- AsIn6P5 in C222, neutral V_{P} (site 2 of 3), 24-atom supercell, referenced to the pure elements: DFT (PBEsol) defect formation energy 2.4 eV
- CuAu-I ordered InGaAs2 in P-4m2, neutral In-on-Ga antisite, 32-atom cell, from the pure elements: MACE-MPA-0 (machine-learned potential) defect formation energy 0.2 eV
- C4Nb2TaTi in P2/m, neutral Nb_{Ti}, 32-atom supercell, referenced to the pure elements: DFT (r2SCAN) defect formation energy 0.9 eV
- pyrite-type CdSe2, neutral O_{i}, selenium-rich, 24 atoms/cell: DFT (PBEsol) defect formation energy -0.3 eV
- BaSrAl2As2 in Pm, neutral Ba vacancy, 24-atom cell, from the pure elements: PBE+D3 (remark: doubtful) defect formation energy 2.8 eV
- Ta2WMoN4 in P-6m2, neutral W vacancy, 32-atom cell, from the pure elements: SevenNet-0 (machine-learned potential) defect formation energy 0.6 eV
- SnGe7SSe7 in Pm, neutral Se vacancy (site 4 of 7), 32-atom cell, from the pure elements: optB88-vdW (remark: doubtful: it includes the strain energy of another functional's geometry) defect formation energy 1.6 eV
- Co2NiSi6 in P-3m1, neutral V_{Si} (next to 3 Co, 1 Ni and 6 Si), 36-atom supercell, referenced to the pure elements: SevenNet-l3i5 (machine-learned potential) defect formation energy 1.7 eV
- 2H-AlP, neutral V_{P}, aluminum-rich, 36 atoms/cell: DFT (PBE) (remark: doubtful: it includes the strain energy of another functional's geometry) defect formation energy 2.7 eV
- MoS2Se2W in P3m1, neutral Mo_{Se} (next to 3 Mo), -1.5% biaxial (0001) strain, 24-atom supercell, elemental reference states: DFT (r2SCAN) (remark: doubtful: it includes the strain energy of another functional's geometry) defect formation energy 4.3 eV
- ScNbB2 in Pmn21, neutral B vacancy (site 2 of 2), 32-atom cell, from the pure elements: DFT (PBE) defect formation energy 2.8 eV
- BiSb5Te9 in P1, neutral Bi_{Sb} (site 4 of 5), 30-atom supercell, referenced to the pure elements: DFT-LDA (remark: doubtful: it includes the strain energy of another functional's geometry) defect formation energy -0.3 eV
- Hf6InN8Zr in I4/mmm, neutral V_{N} (next to 6 Hf), 32-atom supercell, referenced to the pure elements: DFT (PBEsol) defect formation energy 3.6 eV
- Pt5InPb in P4/mmm, neutral In-on-Pt antisite (12-fold site), 28-atom cell, from the pure elements: DFT (r2SCAN) (remark: doubtful: it includes the strain energy of another functional's geometry) defect formation energy -0.5 eV
- AsIn2Sb in P-4m2, neutral V_{In}, 32-atom supercell, referenced to the pure elements: DFT (PBEsol) (remark: doubtful) defect formation energy 2.1 eV
- Ge2SbScTe5 in P3m1, neutral Ge_{Sb}, 36-atom supercell, referenced to the pure elements: DFT-LDA (remark: doubtful: it includes the strain energy of another functional's geometry) defect formation energy 0.2 eV
- Ti2WMoAl12 in I4/mmm, neutral Mo-on-Ti antisite, 32-atom cell, from the pure elements: revPBE (remark: doubtful: it includes the strain energy of another functional's geometry) defect formation energy 0.4 eV
- O6Sc3Y in R3, neutral Y_{Sc} (site 3 of 3), 40-atom supercell, referenced to the pure elements: SevenNet-0 (machine-learned potential) defect formation energy 0.5 eV
- ZrTiSi2 in Pmc21, neutral Zr vacancy, 32-atom cell, from the pure elements: PET-MAD-S 1.6 (machine-learned potential) defect formation energy 3.6 eV
- MgO2Zn in R3m, neutral O_{i}, 28-atom supercell, referenced to the pure elements: DFT (r2SCAN) defect formation energy 1.5 eV
- wurtzite AlAs in P63mc, neutral H_{i}, arsenic-rich, 36 atoms/cell: DFT (r2SCAN) defect formation energy 2.0 eV
- half-Heusler PdSbSc, neutral Cu_{i}, 24-atom supercell, referenced to the pure elements: LAK (remark: doubtful: it includes the strain energy of another functional's geometry) defect formation energy 1.6 eV
- SeTeZn2 in R3m, neutral V_{Zn} (next to 3 Se and 1 Te), 28-atom supercell, referenced to the pure elements: DFT-LDA (remark: doubtful: it includes the strain energy of another functional's geometry) defect formation energy 2.6 eV
- Ga4SSe2Te in P3m1, neutral Ga_{i}, 32-atom supercell, referenced to the pure elements: PBE+D4 (remark: doubtful: it includes the strain energy of another functional's geometry) defect formation energy 1.2 eV